r²SCAN gives orthorhombic intermetallic HfZrCo (#69) a 5d orbital population per Hf atom (occupied states) of 3.1, a barycentre of the filled part of the Hf 5d band referenced to the Fermi energy of -1.86 eV, a 4d orbital population per Zr atom (occupied states) of 3.1, a barycentre of the filled part of the Zr 4d band referenced to the Fermi energy of -1.82 eV, a 3d orbital population per Co atom (occupied states) of 7.8 and a barycentre of the filled part of the Co 3d band referenced to the Fermi energy of -2.15 eV.
r²SCAN predicts that K3Ca2PuO6 (C2/m) has an energy above hull (E_hull) of 0.0 meV per atom, a cohesive energy of the solid of 4.92 eV/atom, a mass density of 4.66 g/cm3 and a formation energy per atom including spin-orbit coupling of -2.695 eV/atom.